First-principles data

r2SCAN meta-GGA run on BaCu2S2 [Pnma] finished: rms vibrational amplitude of Ba in the a direction at 298 K = 0.103 Å, b-axis RMS displacement of Ba at 298 K = 0.087 Å, square root of the c-axis mean-square displacement (MSD) of Ba at 298 K = 0.088 Å, rms vibrational amplitude of Cu in the a direction at 298 K = 0.128 Å, b-axis RMS displacement of Cu at 298 K = 0.128 Å, square root of the c-axis mean-square displacement (MSD) of Cu at 298 K = 0.123 Å
r2SCAN meta-GGA run on TbCo2B2 [I4/mmm] (remark: without LO-TO splitting) finished: top zone-centre optical mode = 608 1/cm
r2SCAN meta-GGA run on orthorhombic ordered Ba1.5Ca0.5Sn [Ibam, no. 72], absolute temperature 300 K finished: cubic-to-harmonic force ratio in percent at classical thermal displacements = 20, 100 × τ_4ph⁻¹/τ_total⁻¹ for heat-carrying modes = 10, percentage of lattice thermal conductivity from wave-like tunnelling = 11
r2SCAN + spin-orbit coupling run on orthorhombic N1 O3 P1 Sr2 [Pnma, no. 62], conduction electrons finished: thermopower S with 1e+18 carriers/cm³ at 600 K = -494 uV/K, thermopower S with 1e+19 carriers/cm³ at 600 K = -299 uV/K, thermopower S with 1e+20 carriers/cm³ at 600 K = -125 uV/K